DFT results

[r²SCAN] Mo2Pt(311) surface (Cmcm, #63): surface formation energy = 2.48 J m-2
[r²SCAN] Pt2Be2Tl (I4/mmm, #139): theoretical density = 12.55 g/cm³, E_hull (compound itself excluded from the hull) = 393 meV per atom, E_coh = 4.43 eV per atom, N(E_F) = 0.25 per eV per atom
[r²SCAN+rVV10] ordered CdSb0.5As0.5 (P212121, #19), temperature: 300: lattice thermal conductivity along the most conductive direction at room temperature (BTE, r2SCAN) = 1.10 W/m-K, Tr(κ_L)/3 of the isotopically pure material at room temperature (BTE, r2SCAN functional) = 0.99 W/m-K, four-phonon (4ph) share of scattering among the phonons responsible for heat transport at room temperature from the Peierls–Boltzmann equation in r2SCAN = 14.0 %, mean free path above which phonons carry half of the heat at room temperature (Boltzmann transport, r²SCAN) = 53.5 nm, r2SCAN phonon thermal conductivity in the a direction at room temperature from Boltzmann transport theory = 0.90 W/m-K, κ_lat,b (300 K, BTE, r2SCAN) = 0.97 W/m-K
[Boltzmann equation in r²SCAN+U] Ag2NiGeO4 (P2/m), temperature: 300: mean phonon Γ/ω at room temperature (r2SCAN+U BTE) = 1.19 %, κ_C/(κ_P + κ_C) at room temperature (r2SCAN+U phonon BTE) = 0.96 %
[r²SCAN] Zr5Al3 (P-3m1): bulk modulus K = 107 GPa
[HSE06] Fe3ScO6 (Ia-3, #206): calculated E_g = 3.35 eV
[r²SCAN, intrinsic part, bands filled at 300 K] Ta4OsSb4 (I4/m, #87): r²SCAN intrinsic SHC for a spin current polarized along its flow direction = 37 ħ/e S/cm, σ_SH (r2SCAN) = -128 ħ/e S/cm
[r²SCAN] TiO2(010) surface (Pbcn, #60): surface formation energy = 1.20 J m-2; vs experimental value: TiO2 (rutile, P42/mnm): mean surface energy 2.2 J/m² (anhydrous surface)